According to HSE06 on r2SCAN geometries, an O atom (bonded to 3 Ga at 1.82 to 1.97 Å) in amorphous Ga-Zn oxide (Ga:Zn = 2:1) (defect-free, quenched sample 8) (remark: such values missed their lab check; a learned potential made the glass) has a NQCC C_Q for ¹⁷O of 6.25 MHz. At the transition-state theory on HSE06-D3(BJ)//r2SCAN+rVV10 with a CCSD(T) cluster correction level, the reaction O-Sn(NMe2)(OH)2* + H2O → O-Sn(OH)3* + HNMe2 (co-reactant's ligand exchange; following O-H* + Sn(NMe2)4 → O-Sn(NMe2)3* + HNMe2 and then O-Sn(NMe2)3* + H2O → O-Sn(NMe2)2(OH)* + HNMe2 and then O-Sn(NMe2)2(OH)* + H2O → O-Sn(NMe2)(OH)2* + HNMe2; the grafted Sn is bonded to one O of the surface) on SiO2(101) (α-cristobalite, 4.9 single silanols/nm²) (1.63 nm² supercell) (remark: r2SCAN+rVV10 missed its lab check on barriers; the products lie above the transition state) shows a log10 reaction rate (s⁻¹ per free site, from the gas, 1 Torr, 200 °C) of 5.0, a log10 reaction rate (s⁻¹ per free site, from the gas, 1 Torr, 300 °C) of 4.5, a log10 reaction rate (s⁻¹ per free site, from the gas, 1 Torr, 400 °C) of 4.2, a log10 surface reaction rate constant (s⁻¹, from the adsorbed state, 100 °C) of 9.2, a log10 surface reaction rate constant (s⁻¹, from the adsorbed state, 200 °C) of 9.9 and a log10 surface reaction rate constant (s⁻¹, from the adsorbed state, 300 °C) of 10.5. At the r2SCAN with half a core hole level, an O atom (neighbours Ga at 1.85 Å (which has 4 O), Ga at 1.90 Å (4 O), Zn at 1.92 Å (4 O); 2.28 Å from the defect) at an O vacancy (charge 0; the missing O was bonded to 1 In, 1 Ga and 2 Zn; nearest metals In at 1.5 Å, Zn at 1.8 Å, Ga at 2.0 Å, Zn at 2.5 Å and Ga at 3.6 Å) in amorphous oxide with a metal composition of In:Ga:Zn = 1:3:2 (remark: such values missed their lab check; a learned potential made the glass) shows an O K-edge absorption onset shift relative to the same atom without the defect of -0.47 eV and an E_centroid(with defect) − E_centroid(without defect) for the same atom's O K-edge absorption of -0.24 eV. According to hybrid DFT (HSE06), a Cu–Sn defect pair (Cu_i–Sn_Hf) in monoclinic hafnium(IV) oxide (P21/c) (charge 0, spin 1/2, about C1 symmetry, nucleus: O with 2 Hf at 2.02 to 2.12 Å and 1 Sn at 2.17 Å, 2.17 Å from the atom with the most spin) (remark: this charge is never the stable one) has a smallest-magnitude principal value of the ¹⁷O hyperfine tensor of -79.7 MHz, a ¹⁷O A-tensor eigenvalue of intermediate magnitude of -80.2 MHz, a ¹⁷O A-tensor eigenvalue of largest magnitude of -119 MHz and a core-polarization contribution to the ¹⁷O isotropic hyperfine coupling constant of 9.69 MHz. At the RPBE//r2SCAN+rVV10 level, the reaction WCl4* → WCl3* + Cl* (further dissociation; following WCl5 → WCl4* + Cl*; the grafted W is bonded to four Ta of the surface) on clean Ta(110) (1.23 nm² surface cell) (remark: not checked against measurements; the starting surface has a lower form) shows a ΔE_r to the product at the lowest-energy site found of -0.63 eV. According to harmonic transition-state theory on rev-vdW-DF2, the reaction Ru(C2H5)Cp(CO)2* → Ru(C2H5)Cp(CO)* + CO* on Ru(10-15) precovered with 8.9 O per nm² (1.69 nm² cell) (remark: this method missed its lab check on clean surfaces' barriers; the layer has a lower arrangement that the search missed; the barrier may be too high, as the path starts above the reactants' lowest state; the layer rearranges into a higher form than its reference, and a lower one may exist; the search may have missed a lower arrangement of the layer; may be too fast, as any rise to the separated fragments isn't counted) has a decadic logarithm of the reactive sticking coefficient at 300 °C in the absence of blocking by the layer of 0.0. According to DFT (r2SCAN), a Fe atom occupying an Os lattice site (Fe_Os) in OsAl (Pm-3m) (remark: not checked against measurements) has a heat of solution of iron (references: bulk Fe and bulk Os) of 0.34 eV. At the HISS level, near-interfacial C_i defect in an a-Al2O3/a-InGaZn4O7 stack (3.5 Å into the amorphous InGaZn4O7 from interface 2, bonded to 3 O at charge +4, bonded to 1 In + 2 O at charge +2) (remark: one site in one model; a metastable level in HSE06; includes a wider rearrangement of the stack; the same calculation in HSE06 missed its lab check) shows an ε(+3/+2) − E_VBM, a-InGaZn4O7 of 1.03 eV. At the DFT (r2SCAN) level, a vacancy–Zn defect pair (v_Al–Zn_Al) in aluminium nitride (total magnetic moment 2 μB for q = 0 and 3 μB for q = -1) (remark: the spin is unsure; may be a broken-symmetry spin state; this method missed its lab check) shows an acceptor ionization energy (0/-) of 0.89 eV and an E_CBM - E(0/-) of 4.02 eV. At the DFT (r2SCAN) level, a Mn–B defect pair (Mn_Ga–B_Ga) in gallium mononitride (charge +1, C1 symmetry, local vibrational mode: the 8th highest of 10, in a phonon gap) shows a KE(N)/KE(mode) for N at 1.65 Å from defect B (higher ratio of 2 such atoms) of 0.20, a proportion of the vibrational mode's kinetic energy localised on the boron of the defect of 0.20, a KE(N)/KE(mode) for N at 1.67 Å from defect B (higher ratio of 2 such atoms) of 0.12, a fraction of the mode's kinetic energy on an N atom 1.65 Å from the defect's B (smaller fraction of 2 such atoms) of 0.11, a fraction of the mode's kinetic energy on an N atom 1.67 Å from the defect's B (smaller fraction of 2 such atoms) of 0.10 and a mode KE fraction on one nearby Mn of 0.07. At the LAK ΔSCF on r2SCAN geometries level, a Ga atom (with a share of the trapped electrons; neighbours O at 1.87, 1.87 and 1.91 Å; nearest metal Ga at 2.41 Å; 1.45 Å from the defect) at an O vacancy (charge 0; the missing O was bonded to 2 Ga and 1 Zn; nearest metals Ga at 1.4 Å, Ga at 1.6 Å, Zn at 2.3 Å, Ga at 2.8 Å and Ga at 3.2 Å) in amorphous ternary oxide containing gallium and zinc in a mole ratio of 5 to 1 (remark: not checked against measurements; a learned potential made the glass) shows a Ga 2p chemical shift in binding energy, referenced to the average of all Ga sites in the defect-free film of -0.43 eV. At the DFT (r2SCAN) level, an In atom (bonded to 4 O at 2.03 to 2.15 Å) in amorphous In-Zn oxide (In:Zn = 5:1) (defect-free, quenched sample 7) (remark: such values missed their lab check, which had only other elements; a learned potential made the glass) shows a ¹¹⁵In C_Q of -243 MHz and a quadrupolar asymmetry of 0.81. At the transition-state theory on HSE06-D3(BJ)//r2SCAN+rVV10 level, the ligand transfer F* + SiHCl(CH3)2 → Cl* + SiHF(CH3)2, which hands Cl to a top Y atom (originally bonded to 3 O and 3 F) on fluorinated bixbyite Y2O3(111) with 3.1 F/nm² (1.94 nm² surface cell) (remark: r2SCAN+rVV10 missed its lab check on barriers; the reagent may bind far more strongly at the surface's O) shows a log10 k_ads→TS (s⁻¹) at 150 °C, adsorbed state as reactant of 0.2, a log10 k_ads→TS (s⁻¹) at 250 °C, adsorbed state as reactant of 2.5 and a log10 k_ads→TS (s⁻¹) at 350 °C, adsorbed state as reactant of 4.0. At the r2SCAN on r2SCAN+rVV10 geometries level, 2H-MoS2 (P63/mmc) substitutionally doped with fluorine to 3.7×10²⁰ cm⁻³ (1% of the sulfur sites) (bulk, supercell with neutral dopants, fixed undoped r2SCAN+rVV10 lattice, Wyckoff site symmetry m, spin-orbit coupling omitted) (remark: not checked against measurements; another form is close in energy, and other methods may prefer it) shows a doping-induced shift of the lowest majority-spin CBM sublevel of -0.019 eV, a majority-spin spectral weight of the lowest CBM sublevel of 72 %, a ΔE on doping (2nd-lowest sublevel of the split CB edge, majority spin) of 0.031 eV and a share of spectral weight in the second-lowest sublevel of the split CBM, majority spin of 16 %. According to r2SCAN on r2SCAN+rVV10 geometries, intact adsorbed SiMe3(OH) on clean Ir(111) surface (adsorbed at a surface density of 0.98 × 10¹⁴ per cm²) has a work function of the adsorbate-covered surface of 4.38 eV. According to DFT (r2SCAN), a H–vacancy defect pair (H_i–v_Ge) in germanium (most stable geometry for each charge state) has a relaxation volume at charge -2, Fermi level at the top of the valence band of -9.5 Å³, a V_rel (q = -2, E_F = CBM) of -24.4 Å³, a (dE_f/dε_∥)_min over orientations, (001) biaxial strain, tension positive, q = -2, E_F = E_VBM of 35 meV/%, a (dE_f/dε_∥)_max over orientations, (001) biaxial strain, tension positive, q = -2, E_F = E_VBM of 96 meV/%, a strain derivative of the defect formation energy for uniaxial stress along [110] (tensile strain positive), charge state -2, E_F at the VBM, minimum over defect orientations of 2 meV/% and an upper limit over orientations of the formation energy vs. tensile strain slope, uniaxial stress along [110], charge -2, Fermi energy at the valence band edge of 93 meV/%.